First-principles data

Mg₅Rh₂Pt (space group No. 55) was studied in r²SCAN, where its ratio of absorption cross-section to particle volume for a small sphere suspended in water at wavelengths of 400 to 700 nm equals 18 μm²/μm³ and its ratio of absorption cross-section to particle volume for a small sphere suspended in water at wavelengths of 700 to 1350 nm equals 5.9 μm²/μm³. Within r²SCAN, Zr₂TiAg (space group No. 123) is found to have a ratio of absorption cross-section to particle volume for a small sphere suspended in water at wavelengths of 400 to 700 nm of 15 μm²/μm³ and a ratio of absorption cross-section to particle volume for a small sphere suspended in water at wavelengths of 700 to 1350 nm of 2.9 μm²/μm³. Within r²SCAN, Hf₃PdPt₁₂ (space group No. 123) is found to have a ratio of absorption cross-section to particle volume for a small sphere suspended in water at wavelengths of 400 to 700 nm of 10 μm²/μm³ and a ratio of absorption cross-section to particle volume for a small sphere suspended in water at wavelengths of 700 to 1350 nm of 3.8 μm²/μm³. Ta₂Pt₉Ag (space group No. 123) was studied in r²SCAN, where its ratio of absorption cross-section to particle volume for a small sphere suspended in water at wavelengths of 400 to 700 nm equals 8.4 μm²/μm³ and its ratio of absorption cross-section to particle volume for a small sphere suspended in water at wavelengths of 700 to 1350 nm equals 2.5 μm²/μm³. Within r²SCAN, Zr₂Rh₂Ge (space group No. 15) is found to have a ratio of absorption cross-section to particle volume for a small sphere suspended in water at wavelengths of 400 to 700 nm of 13 μm²/μm³ and a ratio of absorption cross-section to particle volume for a small sphere suspended in water at wavelengths of 700 to 1350 nm of 4.3 μm²/μm³. Within r²SCAN, Mg₈Au₂Ga (space group No. 12) is found to have a ratio of absorption cross-section to particle volume for a small sphere suspended in water at wavelengths of 400 to 700 nm of 11 μm²/μm³ and a ratio of absorption cross-section to particle volume for a small sphere suspended in water at wavelengths of 700 to 1350 nm of 3.1 μm²/μm³. Sc₃ZnGa₂ (space group No. 164) was studied in r²SCAN, where its ratio of absorption cross-section to particle volume for a small sphere suspended in water at wavelengths of 400 to 700 nm equals 14 μm²/μm³ and its ratio of absorption cross-section to particle volume for a small sphere suspended in water at wavelengths of 700 to 1350 nm equals 3.1 μm²/μm³. La₂Ni₄ZnSn₃ (space group No. 115) was studied in r²SCAN, where its ratio of absorption cross-section to particle volume for a small sphere suspended in water at wavelengths of 400 to 700 nm equals 22 μm²/μm³ and its ratio of absorption cross-section to particle volume for a small sphere suspended in water at wavelengths of 700 to 1350 nm equals 7.2 μm²/μm³. Within r²SCAN, Ba₃Ag₄Au₄ (space group No. 71) is found to have a ratio of absorption cross-section to particle volume for a small sphere suspended in water at wavelengths of 400 to 700 nm of 32 μm²/μm³ and a ratio of absorption cross-section to particle volume for a small sphere suspended in water at wavelengths of 700 to 1350 nm of 7.3 μm²/μm³. Within r²SCAN, ScCoRh₂B (space group No. 123) is found to have a ratio of absorption cross-section to particle volume for a small sphere suspended in water at wavelengths of 400 to 700 nm of 11 μm²/μm³ and a ratio of absorption cross-section to particle volume for a small sphere suspended in water at wavelengths of 700 to 1350 nm of 2.9 μm²/μm³. Mg4Pd5Sn6 (space group R3m) was studied in r²SCAN, where its ratio of absorption cross-section to particle volume for a small sphere suspended in water at wavelengths of 400 to 700 nm equals 30 μm²/μm³ and its ratio of absorption cross-section to particle volume for a small sphere suspended in water at wavelengths of 700 to 1350 nm equals 3.4 μm²/μm³. ScPtCu₂ (space group No. 139) was studied in r²SCAN, where its ratio of absorption cross-section to particle volume for a small sphere suspended in water at wavelengths of 400 to 700 nm equals 9.8 μm²/μm³ and its ratio of absorption cross-section to particle volume for a small sphere suspended in water at wavelengths of 700 to 1350 nm equals 8.3 μm²/μm³.